Computed values

HSE predicts that CoMn₂Ni₃Sc₂ [Fmmm] has a density of states within about 0.2 eV of the Fermi level of 0.187 states/eV per atom, a spin polarisation near the Fermi level of 42.23 % and a largest spin moment on one atom of 4.137 μB.

rVV10 predicts that HfSeTe [P3m1] has a volume of 28.6 Å³ per atom.

HSE predicts that Ag₂CdS₃SeSn [Pm] (remark: doubtful: this method may have relaxed the cell to another structure than the given one) has a volume of 26.8 Å³ per atom.

GGA-PBEsol gives La₃P₂Te [Immm] a lowest optical phonon at the zone centre (negative if imaginary) of 70.00 cm⁻¹.

r2SCAN+rVV10 predicts that FePt2Hg [P4/mmm] has a calculated band gap of 0.00 eV.

HSE gives CMoN₂Ta₂ [Pm] a calculated band gap of 0.00 eV.

r2SCAN+D4 predicts that Ca₄O₅Sr [C2/m] (+1.6% biaxial strain in (001), no Poisson relaxation) has a calculated band gap of 4.04 eV.

GGA-PBEsol predicts that Al₃Ir₂NiTi₃ [P-62m] has a lowest optical phonon at the zone centre (negative if imaginary) of 98.15 cm⁻¹.